First-principles data

stillwellite-type BaBPO5(10-10) surface; r2SCAN meta-GGA; ionization energy 6.69 eV
NaIn2SbN4(110) surface [Pmn2_1]; r²SCAN+rVV10; ionization energy 4.92 eV